{"compound": "ScNbAl2", "space_group": "P4/mmm", "method": "r2SCAN", "average Bader volume per Sc atom [Å^3]": 11.1, "average Bader volume per Nb atom [Å^3]": 21.4, "average Bader volume per Al atom [Å^3]": 19.1}
{"compound": "BaMgZnBi2", "space_group": "P3m1", "method": "r²SCAN+rVV10", "average Bader volume per Ba atom [Å^3]": 29.6, "average Bader volume per Mg atom [Å^3]": 8.0, "average Bader volume per Zn atom [Å^3]": 21.8, "average Bader volume per Bi atom [Å^3]": 50.5}
{"compound": "monoclinic Fe2Pt5", "space_group": "C2/c", "method": "r2SCAN", "average Bader volume per Fe atom [Å^3]": 9.6, "average Bader volume per Pt atom [Å^3]": 16.7}
{"compound": "cubic BiIrS", "space_group": "P213", "method": "r2SCAN", "average Bader volume per Bi atom [Å^3]": 21.5, "average Bader volume per Ir atom [Å^3]": 19.3, "average Bader volume per S atom [Å^3]": 18.4}